First-principles data

Sb₂Sn₂Te₅ [No. 164], Bi at the Sb position, substituted fraction x = 1/8 / r2SCAN+rVV10 / substitution energy -0.34 eV
Nb₃S [No. 5], Zr at the Nb position (4-fold site), substituted fraction x = 1/24 / DFT (r2SCAN) / substitution energy -0.47 eV